When gaseous Y(NMe2)3 (name: tris(dimethylamido)yttrium) is calculated with ωB97M-V//ωB97X-D3(BJ), the cation relaxation energy (E_relaxed − E_neutral geometry) is -0.55 eV and the ΔE for anion relaxation from the neutral equilibrium structure is -0.22 eV.
We ran ωB97M-V//ωB97X-D3(BJ) on gaseous S(OtBu)2 (name: bis(tert-butoxo)sulfur) and found that its cation relaxation energy (E_relaxed − E_neutral geometry) is -0.59 eV.
We ran ωB97M-V//ωB97X-D3(BJ) on gaseous PdCl2(cod) (name: dichloro(1,5-cyclooctadiene)palladium) and found that its cation relaxation energy (E_relaxed − E_neutral geometry) is -0.55 eV and its ΔE for anion relaxation from the neutral geometry to a rearranged structure is -0.75 eV.
When gaseous MnCp(CO)2(CNMe) (name: dicarbonyl(cyclopentadienyl)(methyl isocyanide)manganese) is calculated with ωB97M-V//ωB97X-D3(BJ), the cation relaxation energy (E_relaxed − E_neutral geometry) is -0.37 eV.